First-principles data

HSE06 on r²SCAN geometries gives an O atom (bonded to 1 In, 1 Ga and 1 Zn at 1.83 to 2.18 Å) in amorphous InGaZnO4 (defect-free, quenched sample 2) (remark: such values missed their lab check; a learned potential made the glass) a quadrupole coupling C_Q of ¹⁷O of 4.05 MHz.